DFT results

crystal & symmetry & functional & remark & energy relative to the composition-weighted average of Hf3Pb and Pt3Pb in their Pm-3m forms [meV/atom] \\
\hline
HfPt5Pb2 & I4/mmm & rSCAN & doubtful: it includes the strain energy of another functional's geometry & -193.5 \\